Compound & Space group & System & Functional & Remark & Formation energy E_f [eV] \\
\hline
Sn3ZnO4 & P-1 & neutral Sn vacancy (site 3 of 3), 32-atom cell, from the pure elements & MACE-MPA-0+D3(BJ) (machine-learned potential) & doubtful: it relaxed to a cell whose proportions differ from the given one's by over 8% & 2.2 \\
MoWTaN3 & R3 & neutral vacant Mo site (Va(Mo)), 24 atoms per supercell, pure elements as reference & DFT (r2SCAN) & - & -1.6 \\
ZrHfCN & P4/mmm & neutral N self-interstitial (N(i)), 32 atoms per supercell, pure elements as reference & DFT-PBEsol & - & 2.9 \\
Ga4P3As & Amm2 & neutral vacant P site (Va(P)) (site 1 of 2), 32 atoms per supercell, pure elements as reference & DFT-PBEsol & doubtful: it includes the strain energy of another functional's geometry & 3.2 \\
AuGa2 & Fm-3m & neutral Au vacancy, 24-atom cell, Ga-rich & PET-MAD-S 1.6 (machine-learned potential) & - & 1.0 \\
PZT 50/50 (Pb2ZrTiO6) & Pm & neutral interstitial H (H(i)), 30 atoms per supercell, pure elements as reference & DFT (r2SCAN) & doubtful & 1.3 \\
MoSTe & P-3m1 & neutral Mo vacancy (next to 6 S), 36-atom cell, from the pure elements & PET-OMat-S+D3(BJ) (machine-learned potential) & - & 5.5 \\
SnTaS2 & P63/mmc & neutral vacant S site (Va(S)), 32 atoms per supercell, pure elements as reference & DFT-PBEsol & - & 3.5 \\
WTaSe4 & P-6m2 & neutral vacant Ta site (Va(Ta)), 24 atoms per supercell, pure elements as reference & rev-vdW-DF2 & - & 3.7 \\
TaW3N4 & C2 & neutral N vacancy (next to 1 Ta and 5 W), 24-atom cell, from the pure elements & PET-MAD-S 1.6 (machine-learned potential) & - & 0.9 \\
AlGaTi2 & Cmmm & neutral vacant Al site (Va(Al)), 32-atom supercell at +0.75% (100) epitaxial strain ({100} in tetragonal indexing), pure-element chemical potentials & DFT-PBEsol & - & 2.6 \\
NbWTe4 & - & neutral antisite Nb on the Te sublattice (Nb(Te)) (next to 2 Nb and 1 W) in a sheet, 36 atoms per supercell, pure elements as reference & SevenNet-l3i5 (machine-learned potential) & - & 1.9 \\
LiAgCl2 & P3m1 & neutral Cl vacancy (next to 3 Ag and 1 Li), 36-atom cell, from the pure elements & MACE-MPA-0 (machine-learned potential) & - & 2.2 \\
Al2GaInN4 & Cm & neutral antisite N on the Ga sublattice (N(Ga)), 32 atoms per supercell, pure elements as reference & SevenNet-l3i5 (machine-learned potential) & - & 6.0 \\
TaZrBa2O6 & Fm-3m & neutral vacant Ta site (Va(Ta)), 40 atoms per supercell, pure elements as reference & AM05 & doubtful: it includes the strain energy of another functional's geometry & 5.7 \\
Al2CdSc4Mg & R-3m & neutral antisite Sc on the Cd sublattice (Sc(Cd)), 32 atoms per supercell, pure elements as reference & PBE+rVV10L & doubtful: it includes the strain energy of another functional's geometry & 1.1 \\